At the r2SCAN level, Ti4GeSi7 in P-1 (at 600 K) shows a frequency below which phonons contribute 50% of κL of 106 cm^-1 and a frequency below which phonons contribute 90% of κL of 274 cm^-1.
According to r²SCAN+U, MnV(PO4)2F2 in P-1 (at 600 K) has a frequency below which phonons contribute 50% of κL of 80 cm^-1 and a frequency below which phonons contribute 90% of κL of 404 cm^-1.
According to r²SCAN+U, rhombohedral KNiP₃O₉ in R3 (at 600 K) has a frequency below which phonons contribute 50% of κL of 69 cm^-1 and a frequency below which phonons contribute 90% of κL of 582 cm^-1.
According to r²SCAN+rVV10, orthorhombic MgHgSe₂ in Pmn2₁ (at 300 K) has a frequency below which phonons contribute 50% of κL of 52 cm^-1 and a frequency below which phonons contribute 90% of κL of 98 cm^-1.